{"formula": "TiN(111), with a full layer of O in the places of the next N, and H on one O in three, carrying the product of O-H* + CoCp(CO)2 → O-Co(CO)2* + CpH", "case": "reaction Co(CO)2* + H2 → CoH(CO)2* + H* (with that H on an atom that held the fragment), 0.93 nm² periodic slab model", "xc": "r2SCAN+rVV10", "remark": "not checked against measurements; includes a rearrangement of the surface; the precursor's own reaction is doubtful", "activation barrier (from the adsorbed state) [eV]": 0.51}
{"formula": "amorphous HfO2 with 6.7 OH per nm²", "case": "reaction O-[C4H12NSi]* + Hf(OiPr)4 → O-Hf(OiPr)3* + [C4H12NSi]OiPr (Hf(OiPr)4 = tetraisopropoxohafnium) at a full inhibitor layer of bis(dimethylamino)dimethylsilane (bound by SiMe2(NMe2)2 + H* → SiC4H12N* + C2H7N; 1.7 per nm²), 1.19 nm² cell", "xc": "HSE06-D3(BJ)//r2SCAN+rVV10", "remark": "not checked against measurements; crowded by its periodic images; one patch of a glass that a learned potential made", "activation barrier (from the adsorbed state) [eV]": 2.21}
{"formula": "amorphous SiO2 with 4.1 OH per nm²", "case": "reaction O-H* + Mn(EtCp)2 → O-Mn(EtCp)* + EtCpH (Mn(EtCp)2 = bis(ethylcyclopentadienyl)manganese), 1.45 nm² cell", "xc": "HSE06-D3(BJ)//r2SCAN+rVV10", "remark": "r2SCAN+rVV10 missed its lab check on barriers; includes a change of spin, on which the methods differ by about 1 eV; one patch of a glass that a learned potential made; the slab has a lower form", "activation barrier (from the adsorbed state) [eV]": 0.21}